Simulation summary

F/SiO₂(101) (α-cristobalite, F coverage 4.9 nm⁻²), recoil ejection of SiF from the surface, kick 50° from the outward normal at a random open azimuth to the group SiF as a whole, which has 3 Si-O bonds to the surface and whose Si lies 1.45 Å below the highest atom, 1.63 nm² cell at 0 K by HSE06 on r2SCAN geometries (remark: not checked against measurements) → unrelaxed removal energy of neutral SiF (all atoms fixed) 16.02 eV